Simulation summary

Within r2SCAN meta-GGA, SnHfSrBaO₆ in #82 is found to have an a of 5.798 Å, a c-axis length of 8.267 Å, a ρ of 7.388 g cm⁻³ and a mean NN distance of 2.200 Å.
MoW₂VSi₈ in #10 was studied in r2SCAN meta-GGA, where its a equals 4.505 Å, its unit cell dimension b equals 4.508 Å, its c-axis length equals 7.811 Å, its ρ equals 7.738 g cm⁻³, its mean NN distance equals 2.565 Å and its β (conventional cell) equals 90.07 deg.